Calculated properties

- Rb3Mn2Pd2F12 (Pmm2): r2SCAN+U decomposition energy (negative if stable) 38 meV atom⁻¹